{"formula": "Sc6HfZr6TaN16", "sg": "R-3m", "xc": "DFT (r2SCAN)", "density ρ [g/cm^3]": 6.30, "decomposition energy (negative if stable) [meV per atom]": 52, "crystal binding energy relative to isolated atoms [eV/atom]": 6.89, "Fermi-level density of states [per eV per atom]": 0.14}